Compound; Symmetry; Functional; States at the Fermi level [per eV per atom]
La₂SnBi; No. 63; r2SCAN+rVV10; 0.50
Zr₂Ni₂Cu₂GaAl; No. 115; r²SCAN; 0.37
Y2Ag3In; Fmmm; r²SCAN; 0.61
Rh₈In; No. 139; r²SCAN; 1.38
Gd₂TeI₂; No. 166; r2SCAN+rVV10; 0.32
Ag₃ClF₅; No. 12; r²SCAN; 0.22
Pd₅Cu₂Si; No. 55; r²SCAN; 0.40
YMgAuZn; No. 216; r²SCAN; 0.48
CaMg₈Pd₄; No. 139; r²SCAN; 0.39
TiV₄Cr; No. 123; r²SCAN; 0.99
YbAs2O6; P-31m; r²SCAN; 0.33
Li₃PaZr₂Se₆; No. 12; r²SCAN; 0.23